Calculated properties

[RPBE//rev-vdW-DF2] AlCp adsorbed on Al/Ni-terminated NiAl(110) (remark: the same calculation in rev-vdW-DF2 missed its lab check): formation energy (against AlCp(g)) = -1.71 eV, ΔEf (vs. Al(s), CH4(g), H2(g)) = 5.51 eV
[r²SCAN] oxygen interstitial defect in amorphous In-Ga-Zn oxide of metal composition In:Ga:Zn = 5:1:6, at a site where it rests at charge 0 as a peroxide ion, with O bonded to In at 2.17 Å, Zn at 2.21 Å, In at 2.55 Å, and O bonded to In at 2.13 Å, In at 2.38 Å, In at 2.41 Å, Fermi level at the conduction band minimum, against ½O2 (remark: a learned potential made the glass; not checked against measurements, and a related check on crystals missed; one site in one model; in a larger cell the conduction band may take its electrons): E_f (q = -2) = -0.47 eV
[rev-vdW-DF2] Si* on Mo(321) (remark: this method missed its lab check): ΔE_form (ref. SiH4(g) and H2(g)) = -1.80 eV
[rev-vdW-DF2] CHC(ads) on HfSi(210) (Si-term., b < c < a) (remark: this method missed its lab check): ΔE_form (ref. CH4(g) and H2(g)) = 2.87 eV
[DD-PBE0] substitutional fluorine impurity (F_O) in amorphous In-Ga-Zn-O of composition In:Ga:Zn = 10:1:1, Fermi level at the conduction band edge, reference states ½F2 and ½O2, oxygen site with original nearest neighbors Ga (1.84 Å) and In (2.04, 2.14 Å) (remark: a learned potential made the glass; not checked against measurements; one site in one model): E_f (q = +1) = -0.68 eV
[rev-vdW-DF2] CH2C(C)O adsorbed on the Rh (211) facet (remark: this method missed its lab check): formation energy referenced to gas-phase CH4, H2O and H2 = 2.79 eV
[r2SCAN+rVV10//rev-vdW-DF2] CH3N(C)CHCH on the mixed aluminum/cobalt-terminated CoAl (110) surface (remark: the same calculation in rev-vdW-DF2 missed its lab check; the energy of spin polarization is rev-vdW-DF2's; the program warned about an electronic state; the slab's lower magnetic state isn't used): formation energy referenced to gas-phase CH4, NH3 and H2 = 4.16 eV
[HISS] interstitial H2O (molecular or as 2 OH) in low-density amorphous InGaZnO4 (ρ = 5.24 g/cm³), mean over sites beside voids, Fermi level at the conduction band minimum, against water vapour (remark: a learned potential made the glass; not checked against measurements, and a related check on crystals missed; without dispersion): formation energy (charge 0, as two hydroxyls) = -1.17 eV, formation energy (charge 0, as a whole molecule) = -0.80 eV